Calculated properties

RbNaZnF₆ (space group P312), keeping the RbNaHgF₆ lattice by hybrid DFT (HSE06) (remark: doubtful: a missing or small moment may come from starting with too little spin, or none) → electronic density of states near the Fermi level (within about 0.2 eV) 1.212 states/eV per atom
InAl₃P₃As (space group Pm), keeping the GaAl₃P₃As lattice by hybrid DFT (HSE06) → lowest q = 0 optical phonon frequency ν_opt (minus sign if imaginary) 57.81 cm-1
Ba₁₀CaLa (space group I4/mmm) by hybrid DFT (HSE06) → average volume per atom 61.8 Å^3/atom
Ti₅Pt₃ (space group P4̄m2) by BLYP (remark: doubtful: it includes the strain energy of another functional's geometry) → enthalpy of formation -0.81 eV atom⁻¹
MgAl₂O₄ (space group R3m) by DFT-PBEsol → E − E(Fd3̄m) 51.95 meV/atom
ScSbSe (space group I4/mmm), keeping the ScAsSe lattice by SOGGA11 (remark: doubtful: the k-mesh, or the interpolation on it, may be too coarse) → electronic density of states near the Fermi level (within about 0.2 eV) 0.111 states/eV per atom
Co₂ZnSn (space group Fm3̄m) by optB88-vdW → electronic density of states near the Fermi level (within about 0.2 eV) 0.678 states/eV per atom, mean magnitude of the group velocity on the Fermi surface 2.975 10⁵ m/s, electron spin polarization in an energy window around EF 33.76 %, largest atomic spin magnetic moment 0.216 Bohr magnetons
CuAu₂BiSe₄ (space group I4̄2m) by SevenNet-0 (machine-learned potential) → maximum zone-centre vibrational frequency of the computational cell 163.9 cm-1